{"formula": "ErSeBr", "sg": "Pmmn", "xc": "MS-B86bl", "remark": "not the ground state", "largest spin moment on one atom [μB]": 2.790}
{"formula": "SrV10O15", "sg": "Cmce", "case": "uniaxial strain ε = +3% along [010]", "xc": "PBEsol+SOC", "largest spin moment on one atom [μB]": 1.390, "largest orbital moment on one atom, in size [μB]": 0.036}
{"formula": "VF3", "sg": "C2/m", "xc": "r2SCAN+D3(BJ)", "largest spin moment on one atom [μB]": 1.634}
{"formula": "Rb2CoF4", "sg": "I4/mmm", "case": "uniaxial strain ε = +1% along [110]", "xc": "HSE06", "largest spin moment on one atom [μB]": 2.787}
{"formula": "Cs2RuI6", "sg": "Fm-3m", "case": "at the lattice parameters of Rb2RuI6", "xc": "LDA", "largest spin moment on one atom [μB]": 1.286}
{"formula": "LaFeO3", "sg": "R-3c", "case": "moments aligned in the same direction", "xc": "HSEsol", "largest spin moment on one atom [μB]": 3.974, "experiment": "LaFeO3 (Pnma): ordered moment 4.6 μB (for Fe)"}
{"formula": "C8H12Cl4N4O2V2", "sg": "P-1", "case": "at 1 GPa", "xc": "rVV10", "largest spin moment on one atom [μB]": 0.672}
{"formula": "BaVF6", "sg": "R-3", "xc": "r2SCAN", "largest spin moment on one atom [μB]": 0.804}